Computed values

r2SCAN gives Al3Sc (space group Pm-3m) (L12 structure, under a constant hydrostatic tension of 2 GPa, in shear on (111) along [11-2], other stresses relaxed, stress and strain counted from the hydrostatic state) an effective elastic constant of the slowest sound wave at shear strain γ = 17.5% of 11.4 GPa.